Calculated properties

compound; system; functional; remark; result
amorphous Si3N4 with 4.3 NH2 and 4.3 NH per nm²; "dichlorobis(cyclopentadienyl)hafnium adsorbed on a full inhibitor layer of acetylacetone (enol) (bound by Hacac + NH2* → C5H7O2* + NH3; 3.4 per nm²), 1.16 nm² cell"; transition-state theory on optB88-vdW//r²SCAN+rVV10; "not checked against measurements; one patch of a glass that a learned potential made; the slab has a lower form; with estimated vibrations"; "activation energy for molecular desorption from the Arrhenius equation at 250 °C 0.84 eV; decadic logarithm of the molecular desorption rate constant in s⁻¹ at 150 °C 7.6; decadic logarithm of the molecular desorption rate constant in s⁻¹ at 250 °C 9.6; decadic logarithm of the molecular desorption rate constant in s⁻¹ at 350 °C 10.8"
amorphous Al2O3 with 7.2 OH per nm²; "bis(ethylbenzene)molybdenum adsorbed on a full inhibitor layer of ethanol (bound by EtOH + OH* → C2H5O* + H2O; 5.4 per nm²), less one molecule per cell,, 1.11 nm² cell"; transition-state theory on rev-vdW-DF2//r²SCAN+rVV10; "not checked against measurements; crowded by its periodic images; one patch of a glass that a learned potential made; the slab has a lower form; with estimated vibrations"; "activation energy for molecular desorption from the Arrhenius equation at 250 °C 0.73 eV; decadic logarithm of the molecular desorption rate constant in s⁻¹ at 150 °C 9.8; decadic logarithm of the molecular desorption rate constant in s⁻¹ at 250 °C 11.4; decadic logarithm of the molecular desorption rate constant in s⁻¹ at 350 °C 12.6"
methylated amorphous SiO2 with 2.8 Si-CH3/nm² and 1.4 OH/nm² (model of SiOCH); "bis(cyclopentadienyl)cobalt adsorbed on a full inhibitor layer of bis(dimethylamino)dimethylsilane (bound by SiMe2(NMe2)2 + H* → SiC4H12N* + C2H7N; 0.7 per nm²), 1.45 nm² of surface per supercell"; transition-state theory on rev-vdW-DF2//r²SCAN+rVV10; "not checked against measurements; one patch of a glass that a learned potential made; the slab may have a lower form; with estimated vibrations"; "activation energy for molecular desorption from the Arrhenius equation at 250 °C 0.46 eV; decadic logarithm of the molecular desorption rate constant in s⁻¹ at 150 °C 10.7; decadic logarithm of the molecular desorption rate constant in s⁻¹ at 250 °C 11.8; decadic logarithm of the molecular desorption rate constant in s⁻¹ at 350 °C 12.5"
amorphous MoO3 with 4.1 OH/nm² (model of the native oxide on Mo); "MoCl5 adsorbed on a full inhibitor layer of aniline (bound by aniline + OH* → C6H6N* + H2O; 2.7 per nm²), 1.46 nm² of surface per supercell"; transition-state theory on HSE06-D3(BJ)//r²SCAN+rVV10; "not checked against measurements; one patch of a glass that a learned potential made; with estimated vibrations"; "activation energy for molecular desorption from the Arrhenius equation at 400 °C 1.10 eV; decadic logarithm of the molecular desorption rate constant in s⁻¹ at 250 °C 6.7; decadic logarithm of the molecular desorption rate constant in s⁻¹ at 400 °C 9.1; decadic logarithm of the molecular desorption rate constant in s⁻¹ at 550 °C 10.6"
clean Ru(0001); dicarbonyl(methylcyclopentadienyl)(nitrosyl)molybdenum adsorbed, 1.01 nm² of surface per supercell; transition-state theory on r²SCAN+rVV10; -; "activation energy for molecular desorption from the Arrhenius equation at 250 °C 4.99 eV; log10(ν_des / s⁻¹) for desorption of the intact molecule at 250 °C 21.3; decadic logarithm of the molecular desorption rate constant in s⁻¹ at 150 °C -38.1; decadic logarithm of the molecular desorption rate constant in s⁻¹ at 250 °C -26.7; decadic logarithm of the molecular desorption rate constant in s⁻¹ at 350 °C -19.0; decadic logarithm of the molecular desorption rate constant in s⁻¹ at 450 °C -13.5"
bare W(110); "tetrakis(dimethylamido)hafnium adsorbed on a full inhibitor layer of trimethylamine (bound by NMe3 → C3H8N* + ½ H2; 3.4 per nm²), less one molecule per cell,, 1.48 nm² cell"; transition-state theory on optB88-vdW//r²SCAN+rVV10; "not checked against measurements; with estimated vibrations"; "activation energy for molecular desorption from the Arrhenius equation at 250 °C 0.89 eV; decadic logarithm of the molecular desorption rate constant in s⁻¹ at 150 °C 8.4; decadic logarithm of the molecular desorption rate constant in s⁻¹ at 250 °C 10.5; decadic logarithm of the molecular desorption rate constant in s⁻¹ at 350 °C 11.9"
clean (001) surface of C54-type TiSi2; HfCl4 adsorbed, 1.57 nm² of surface per supercell; transition-state theory on optB88-vdW//r²SCAN+rVV10; "not checked against measurements; the slab has a lower form"; "activation energy for molecular desorption from the Arrhenius equation at 250 °C 3.19 eV; decadic logarithm of the molecular desorption rate constant in s⁻¹ at 150 °C -19.9; decadic logarithm of the molecular desorption rate constant in s⁻¹ at 250 °C -12.6; decadic logarithm of the molecular desorption rate constant in s⁻¹ at 350 °C -7.7; decadic logarithm of the molecular desorption rate constant in s⁻¹ at 450 °C -4.2"
OH-terminated a-WO3 (4.1 OH/nm²) as a model for tungsten native oxide; "tetrakis(dimethylamido)hafnium adsorbed on a full inhibitor layer of (dimethylamino)trimethylsilane (bound by SiMe3(NMe2) + H* → SiC3H9* + C2H7N; 2.7 per nm²), less one molecule per cell,, 1.46 nm² of surface per supercell"; transition-state theory on r²SCAN+rVV10; "not checked against measurements; one patch of a glass that a learned potential made; with estimated vibrations"; "activation energy for molecular desorption from the Arrhenius equation at 250 °C 0.65 eV; log10(ν_des / s⁻¹) for desorption of the intact molecule at 250 °C 19.1; decadic logarithm of the molecular desorption rate constant in s⁻¹ at 150 °C 11.3; decadic logarithm of the molecular desorption rate constant in s⁻¹ at 250 °C 12.8"